Computed values

Calculations on a Zn atom (with a share of the trapped electrons; neighbours O at 1.97, 1.98 and 2.09 Å; nearest metal In at 2.58 Å; 1.84 Å from the defect) at an O vacancy (charge 0; the missing O was bonded to 2 In and 2 Zn; nearest metals In at 1.7 Å, Zn at 1.8 Å, In at 2.4 Å, Ga at 3.0 Å and Zn at 3.5 Å) in amorphous InGaZnO4 (a-InGaZnO4) with LAK on r2SCAN geometries (remark: such values missed their lab check; a learned potential made the glass; includes a lasting rearrangement of the glass) yield a C_Q (e²qQ/h) of ⁶⁷Zn of 13.5 MHz and an electric field gradient asymmetry parameter of 0.82.